Calculated properties

The Al_{Mg}-Sc_{Mg} associate in B1 MgO (charge +1, spin 1/2, about C2v symmetry, nucleus: Mg with 6 O at 2.08 to 2.35 Å, 2.99 Å from the atom with the most spin, mean of 2 alike) was studied in DD-PBE0 on HSE06 geometries, where its ²⁵Mg quadrupolar coupling constant C_Q equals 5.83 MHz and its Voronoi spin population of the atom equals 0.022 electrons.